## polar orthorhombic (Pca21) ZrO2 with La on 3.12% of the cation sites, Ga on 3.12% of the cation sites and compensating vacancies on 1.56% of the O sites, stress-free, one quasi-random Zr30LaGaO63 cell, single domain, axis 1 the long one and 3 along the polarization as counted from fluorite
r2SCAN results
remark: not checked against measurements
d33: -2.4 pm/V
d31: -3.0 pm/V
d32: -4.0 pm/V
d15: -3.1 pm/V
d24: 7.3 pm/V
thin-film piezoelectric coefficient d33,f along c, substrate-clamped: -4.50 pm/V

## triclinic Hf1 O4 Zr1 (P-1, #2), bromine substituting for oxygen (Br_O), an ordered alloy, on the 2i site with 1 Hf + 2 Zr + 1 O neighbours at a mean 2.20 Å
DD-RSH-CAM results
remark: a lower state may be missing; the carriers may be the host's own; a charge may not be stable; this method missed its lab check
trap level Et − Ev (0/−): 6.20 eV
trap depth Ec − Et (0/−): 0.31 eV

## Ga-doped m-Hf₀.₅Zr₀.₅O₂ (P21/c), 18.8 cat% Ga, with 4.69% compensating O vacancies, stress-free, one quasi-random Hf13Zr13Ga6O61 cell
LDA results
remark: not checked against measurements
short lattice constant of the pseudocubic cell: 5.041 Å
intermediate edge length of the pseudocubic cell: 5.088 Å
largest of the three pseudocubic cell lengths: 5.216 Å

## the gas-phase dissociative electron attachment e⁻ + C2F5 → CF3CF⁻ + F, parent molecule: pentafluoroethyl radical
r2SCAN-D4//ωB97X-D3(BJ) results
remark: not checked against measurements
0 K thermochemical threshold energy: 3.05 eV

## a-In–Ga–Zn–O with cation ratio In:Ga:Zn = 2:1:1, O atom (bonded to 4 In; 3.95 Å from the defect) at an O vacancy (charge +2; the missing O was bonded to 1 In, 1 Ga and 2 Zn; nearest metals Zn at 1.9 Å, Ga at 2.0 Å, In at 2.0 Å, Zn at 2.7 Å and Zn at 3.7 Å)
LAK on r2SCAN geometries results
remark: such values missed their lab check; a learned potential made the glass; includes a lasting rearrangement of the glass
¹⁷O quadrupolar coupling constant C_Q: 2.57 MHz

## the reaction CH3C(CH)CH* → CH3CCH* + CH* on W(110)
harmonic transition-state theory on r2SCAN+rVV10//rev-vdW-DF2 results
remark: the same calculation in rev-vdW-DF2 missed its lab check on barriers
log10 of the forward rate constant in s⁻¹ at 200 °C: 12.4
log10 of the forward rate constant in s⁻¹ at 300 °C: 12.5
log10 of the forward rate constant in s⁻¹ at 400 °C: 12.6
log10 of the reverse rate constant in s⁻¹ at 300 °C, per site at unit coverages: -4.4

## w-AlN:La with La at 8.33% of cation sites, filling adjacent (0001) cation layers successively, stress-free, Al44La4N48 cell, uniform polarization reversal through the layered hexagonal structure
HSE06 on r2SCAN+rVV10 geometries results
remark: not checked against measurements
ferroelectric switching barrier: 298.9 meV per formula unit

## rock salt MgO, boron–hydrogen defect pair (B_Mg–Hᵢ), charge 0
r2SCAN results
remark: such values missed their lab check
average change in oxygen 1s binding energy from its perfect-crystal value for 3 atoms 1.8 Å from the defect center (initial-state approximation): 1.03 eV
average change in oxygen 1s binding energy from its perfect-crystal value for 3 atoms 2.4 Å from the defect center (initial-state approximation): -0.99 eV